DFT results

Formula & Case & Method & Shortest Pb–Al interatomic distance involving the solute [Å] & q$_{Bader}$ of the Pb solute [e] & V$_{Vor}$(Pb solute) [Å3] \\
\hline
Pb segregated at the Σ7 (321)[$\bar{1}$11] symmetric tilt grain boundary in fcc Al & energetically preferred site, 1.19 nm² of boundary area per solute atom & r2SCAN & 2.96 & -0.39 & 21.3 \\